DFT results

compound & space group & system & functional & remark & result \\
\hline
MoF$_4$ on O-precovered Mo(110) (8.0 O/nm²) & - & 1.12 nm² cell & rev-vdW-DF2 & this method missed its lab check on clean surfaces; the layer rearranges into a higher form than its reference, and a lower one may exist & E$_{ads}$ (negative if bound) -3.25 eV; change in adsorption energy relative to the clean surface (positive = weaker binding) 1.08 eV \\
CH$_3$ on the silicon-terminated (021) surface of C49-phase TiSi$_2$ (lattice parameters a < c < b) & - & - & rev-vdW-DF2 & this method missed its lab check & E$_{ads}$ (negative if bound) -2.70 eV; E$_f$ (vs. CH$_4$(g), H$_2$(g)) -0.24 eV \\
amorphous HfO$_2$ with 6.7 OH/nm² & - & reaction [C4H12NSi]* + Ru(tmm)(CO)3 → [C4H12NSi]Ru(tmm)(CO)2* + CO (Ru(tmm)(CO)3 = tricarbonyl(trimethylenemethane)ruthenium) at a full inhibitor layer of bis(dimethylamino)dimethylsilane (bound by SiMe2(NMe2)2 + H* → SiC4H12N* + C2H7N; 1.7 per nm²), less one molecule per cell,, 1.19 nm² cell, gas at 10 Pa & transition-state theory on optB88-vdW//r²SCAN+rVV10 & not checked against measurements; an unconfirmed saddle; one patch of a glass that a learned potential made; with estimated vibrations & log10 of the net rate per site in s⁻¹ at 150 °C, for this reaction in the absence of competing ones -16.9; log10 of the net rate per site in s⁻¹ at 250 °C, for this reaction in the absence of competing ones -13.6; log10 of the net rate per site in s⁻¹ at 350 °C, for this reaction in the absence of competing ones -11.4 \\
gas-phase dissociative ionization e⁻ + SiMe2F(NHSiMe3) → SiMe2(NHSiMe3)⁺ + F + 2 e⁻ & - & - & PBE0-D3(BJ)//ωB97X-D3(BJ) & not checked against measurements & E$_{th}$ (thermochemical, 0 K) 12.13 eV \\
wurtzite zinc(II) oxide & - & Ru$_\text{Zn}$, charge +3, spin 1/2, about Cs symmetry, nucleus: O with 1 Ru at 1.77 Å and 2 Zn at 2.17 Å, 1.77 Å from the atom with the most spin & HSE06 hybrid DFT & the sign means little, as η is near 1 & ¹⁷O quadrupole coupling constant -4.44 MHz; asymmetry parameter η 0.92 \\
bare Cu(111) as against amorphous SiO$_2$ with 4.1 × 10¹⁴ OH/cm² & - & initial uptake of (cyclopentadienyl)tris(dimethylamido)hafnium after the inhibitor methanesulfonic acid (100 Pa; a layer with a one-molecule gap in each cell wherever it stays), precursor at 10 Pa & transition-state theory on optB88-vdW//r²SCAN+rVV10 (no better than guessing on published processes) & r2SCAN+rVV10 missed its lab check on sticking probabilities; first steps on ideal surfaces, not a film's selectivity; one patch of a glass that a learned potential made; the slab has a lower form; this approach missed its lab check on selectivity; uptake on Cu(111) is rough; uptake on SiO2 is rough & log10 of the relative uptake rate on Cu(111) versus SiO$_2$ at 150 °C 3.0; log10 of the relative uptake rate on Cu(111) versus SiO$_2$ at 250 °C 3.0 \\
Bi_1 on monolayer MoS$_2$ & - & unreacted with the surface & HSE06+D3(BJ)//r²SCAN+rVV10 & the same calculation in r2SCAN+rVV10 missed its lab check & binding energy relative to the free atom (positive = bound) 0.55 eV \\
AlH(CH$_3$)$_2$ + H$_2$O$_2$ → Al(CH$_3$)$_2$(OOH) + H$_2$ (gas-phase protonolysis) & - & - & transition-state theory with Eckart tunneling on ωB97M-V//ωB97X-D3(BJ) & this method missed its lab check on rates; overstated, as the saddle lies below the reactants & log10 per-collision reaction probability (HPL, 100 °C) -2.3; log10 per-collision reaction probability (HPL, 200 °C) -2.8; log10 per-collision reaction probability (HPL, 300 °C) -3.1; log10 per-collision reaction probability (HPL, 400 °C) -3.4 \\
diamond (carbon) & - & Ti$_\text{C}$, in its lowest form at each charge & HSE06 hybrid DFT & - & lowest eigenvalue of the elastic dipole tensor in charge state -1, with the Fermi level at the VBM (positive for lattice expansion) 33.8 eV; median eigenvalue of P$_{ij}$ for q = -1 and E$_F$ = E$_v$ (positive = lattice expansion) 33.8 eV; maximum principal elastic dipole, charge -1, E$_F$ − E$_{VBM}$ = 0 (positive for expansion) 41.6 eV \\
the aqueous cleavage of the Si-O bond of Si(OH)2F-OSiH3 (a cluster model of SiO2) by H3PO4 & - & 3 further explicit waters, etchant at 1 mol/L, associative path & PBE0-D3(BJ)/SMD//B3LYP-D4 & this method missed its lab check; the change with temperature is unreliable & log10 k (Eyring, per bond, k in s⁻¹, 80 °C, 1 M etchant) 1.4; log10 k (Eyring, per bond, k in s⁻¹, 160 °C, 1 M etchant) 1.5 \\
iridium (Ir) & No. 225 & in tension along [111], other stresses relaxed & r2SCAN meta-GGA & not checked against measurements; in r2SCAN an instability sets in before the peak & engineering tensile strain at peak stress 17.5 % \\
the reaction Ti(CH3)Cl3(g) + [AlCl3]2(g) + 7/2 H2(g) → TiAl(s) + Al(CH3)Cl2(g) + 7 HCl(g) & - & - & CCSD(T) with measured sublimation enthalpies and rev-vdW-DF2's formation energy of the solid & - & reaction enthalpy at 298 K 7.66 eV \\
amorphous Ta$_2$O$_5$ with 4.7 OH/nm² & - & reaction C4H12NOSi* + H2O → C4H13NOSi + OH* at a full inhibitor layer of bis(dimethylamino)dimethylsilane (bound by SiMe2(NMe2)2 + H* → SiC4H12N* + C2H7N; 3.1 per nm²), 1.27 nm² cell & rev-vdW-DF2//r²SCAN+rVV10 & r2SCAN+rVV10 missed its lab check on layers' densities and losses; one patch of a glass that a learned potential made; the slab has a lower form & reaction energy before product desorption, relative to the separated reactants 0.38 eV; reaction energy to the fully separated products, referenced to the separated reactants 1.01 eV; energy required to desorb the gaseous product 0.63 eV \\
electron-impact ion-pair formation from gas-phase HCOOH giving rearranged O$_2$CH⁺ and H⁻ & - & parent molecule: formic acid & r²SCAN-D4//ωB97X-D3(BJ) & not checked against measurements & E$_{th}$ (thermochemical, 0 K) 11.51 eV \\
WSi2 & I4/mmm & - & PBEsol + non-self-consistent spin-orbit coupling on rescaled r²SCAN geometries & not checked against measurements & bulk Sharvin conductance per unit area in the [110] direction at 300 K 0.132 ×10¹⁵ S/m² \\
reaction Al(CH3CH(CH2)CH3)2(CH3)* → Al(CH3CH(CH2)CH3)2* + CH3* on Al-terminated Al3Ta(110) & - & - & optB88-vdW//rev-vdW-DF2 & the same calculation in rev-vdW-DF2 missed its lab check & saddle-point energy with respect to the gaseous reactant -0.99 eV \\
gas-phase dissociative ionization e⁻ + MoCl3(OMe) → MoCl2(OMe)⁺ + Cl + 2 e⁻ & - & - & PBE0-D3(BJ)//ωB97X-D3(BJ) & not checked against measurements & E$_{th}$ (thermochemical, 0 K) 11.37 eV \\
gas-phase ligand exchange Ru(C2H5)Cp(CO)2 + AlCl3 → Ru(C2H5)Cl(CO)2 + AlCpCl2 & - & - & ωB97X-D3(BJ) & - & molar entropy of the transition structure for elementary step 1 of 2 on the singlet PES relative to the separated reactants (298 K, 1 bar) -186.0 J/(mol K); zero-point energy contribution to the transition-state enthalpy relative to the separated reactants (singlet pathway, step 1 of 2) 0.0 kJ mol⁻¹ \\
ruthenium metal (Ru) & No. 194 & adsorbed atomic Cl on the (0001) surface, unreconstructed, with the B step (close-packed, with a triangular microfacet), on the vicinal (01-19) surface with terraces 10.5 Å wide on average, between A and B steps in turn, one Cl per 8.1 Å of step, with Cl at the step, in an fcc hollow, bonded to 2 Ru of the step's edge and 1 Ru of the terrace & DFT (PBEsol) & - & z − z(unrelaxed step edge) 1.78 Å; signed horizontal distance from the ideal, unrelaxed step edge (downhill positive) -0.72 Å; shortest Cl-Ru interatomic distance 2.43 Å \\
hydroxylated α-cristobalite SiO$_2$(101) with 4.9 single silanols per nm² & - & reaction O-Hf(C5H5)(NMe2)2* + NH3 → O-Hf(C5H5)(NH2)(NMe2)* + HNMe2 (co-reactant's ligand exchange; following O-H* + HfCp(NMe2)3 → O-Hf(C5H5)(NMe2)2* + HNMe2; the grafted Hf is bonded to one O of the surface), 1.63 nm² cell & transition-state theory on HSE06-D3(BJ)//r²SCAN+rVV10 & r2SCAN+rVV10 missed its lab check on barriers; a higher saddle may lie on the way; a lower path may exist & log10(k/s⁻¹) from the adsorbed state at 300 °C 2.4; log10(k/s⁻¹) from the adsorbed state at 400 °C 3.9 \\
IGZO (InGaZnO$_4$) & No. 10 & (H$_\text{i}$ + V$_\text{Zn}$) complex, Ga and Zn ordered in rows, charge -1, atom: O with 2 Ga at 1.85 Å and 1 Zn at 2.17 Å, 2.0 Å from the defect & r²SCAN ΔSCF & such values missed their lab check & O 1s binding energy shift with respect to the corresponding site in the pristine bulk -1.01 eV; O 1s BE shift referenced to the mean over O sites in the pristine host -0.74 eV; initial-state component of the oxygen 1s XPS chemical shift, referenced to the same crystallographic site in the defect-free host -1.03 eV; final-state contribution to the O 1s core-level shift relative to the same site in the perfect crystal 0.02 eV \\
the gas-phase reaction Zr(NEtMe)(OMe)3 → ZrH(OMe)3 + MeN=CHMe & - & - & r²SCAN-D4//PBE0-D3(BJ) & not checked against measurements; the saddle lies below the separated products & single-step enthalpy barrier at 298 K 151.2 kJ mol⁻¹ \\
amorphous Ga-Zn oxide (Ga:Zn = 1:2) & - & O atom (bonded to 1 Ga and 2 Zn; 3.18 Å from the defect) at interstitial H (charge -1; as H on metal; nearest metals Zn at 1.6 Å, Zn at 1.6 Å, Zn at 2.6 Å, Zn at 2.8 Å and Zn at 3.5 Å) & r2SCAN meta-GGA & such values missed their lab check; a learned potential made the glass; usually not the lowest form at this charge; includes a lasting rearrangement of the glass; the sign means little, as η is near 1 & ¹⁷O quadrupolar coupling constant C_Q 5.23 MHz; electric field gradient asymmetry parameter 0.98 \\
clean, fully strained Si$_{0.5}$Ge$_{0.5}$(001)-2×1, lattice-matched in plane to Si (strain −2.0%) & - & reaction SiH2Cl2(g) → SiHCl2* + H* (dissociative adsorption) at the two atoms of one dimer (bare Ge and bare Ge), 2.36 nm² cell & rev-vdW-DF2//r²SCAN+rVV10 & r2SCAN+rVV10 missed its lab check on barriers; one random arrangement of the alloy & activation barrier relative to the adsorbed state 0.66 eV; energy of the transition state above the separated reactants 0.31 eV; reverse barrier 1.62 eV; overall kinetic barrier (largest cumulative energy climb between any state and a later one) 0.66 eV \\
clean Si(001)-(2×1) surface & - & gain peak (mostly the Ge-H stretch of GeH bonded to three Si) in the infrared difference spectrum (after less before, reacting groups only, field normal to the surface, 20 cm-1 line width) of the step GeH4(g) → GeH3* + H* (at neighbouring atoms of two dimers in one row (bare Ge and bare Ge)), 2.4 nm² cell & r²SCAN+rVV10 & not checked against measurements; this method's intensities are noisy on Si and Ge, and weak ones by twofold or more; the product may have lower forms & IR intensity gain per cell, expressed as a single line of equal peak height 16 km/mol \\
non-crystalline In–Ga–Zn oxide with [In]:[Ga]:[Zn] = 2:1:1 & - & O atom (bonded to 2 In and 1 Ga at 1.86 to 2.16 Å), defect-free, quenched sample 1 & HSE06 on r²SCAN geometries & such values missed their lab check; a learned potential made the glass & ¹⁷O quadrupolar coupling constant C_Q 5.36 MHz \\
gas-phase reaction e + AlH(CF$_3$) → Al(CF$_3$) + H⁺ + 2e & - & - & CCSD(T)//ωB97X-D3(BJ) & not checked against measurements & E$_{th}$ (thermochemical, 0 K) 15.43 eV \\
the third transition state in the aqueous cleavage of the Si-O bond of Si(CH3)(OH)2-OSiH3 (a cluster model of a low-k organosilicate) by two HF & - & 3 further explicit waters, etchant at 1 mol/L, its parts already together, associative path; at this point: Si-O breaks & B3LYP-D4/C-PCM & - & Si–O_LG distance (LG: leaving group) 2.319 Å; unsigned wavenumber of the imaginary mode 114 cm-1 \\
lone iridium atom on a free-standing one-layer 1H-MoS$_2$ membrane with a top-side S vacancy dimer & - & at the transition state for passing through & r²SCAN+rVV10 & the highest hop lies on one face, not in the crossing & h above the central plane of the sheet -2.93 Å; Bader effective charge of Ir, positive for electron loss 0.27 e; Hirshfeld spin population of Ir, N↑ − N↓ 1.26 μ_B; total spin moment of the cell 1 μ_B; nearest-neighbour Ir–S distance 2.20 Å; nearest-neighbour Ir–Mo distance 3.08 Å \\
gaseous ZnEt2(py) & - & name: diethyl(pyridine)zinc & r²SCAN-D4//ωB97X-D3(BJ) & not checked against measurements & first vertical ionization energy 7.36 eV; IE_ad 6.59 eV; EA_adiab 0.57 eV; vertical detachment energy (VDE) of the anion 0.83 eV \\
gas-phase reaction As(OMe)3 → As(OMe)2 + OMe & - & - & a collision-limit estimate on CCSD(T)//PBE0-D3(BJ) & not checked against measurements & log10(k∞,max/s⁻¹) at 200 °C -17.3; log10(k∞,max/s⁻¹) at 300 °C -10.9; log10(k∞,max/s⁻¹) at 400 °C -6.5 \\
amorphous oxide of indium, aluminum and zinc, metal atomic ratio 1:1:1 & - & - & TASK & a learned potential made the glass; not checked against measurements; this method's gaps are too narrow, to judge by measurements on In-Ga-Zn oxides; larger cells give narrower gaps & computed E$_g$ including tail states 2.71 eV \\